interstitial Si near the interface of SiO2 on Si3N4, 0.5 Å into the amorphous SiO2 from interface 1, bonded to 1 N + 3 O at charge +2, bonded to 1 O + 1 Si at charge -1; r2SCAN meta-GGA (remark: one site in one model; shallow levels aren't counted; includes a wider rearrangement of the stack; probably a metastable form; the defect moves or rebonds away from this site); stable charge state at the a-Si$_{3}$N$_{4}$ VBM: 2 e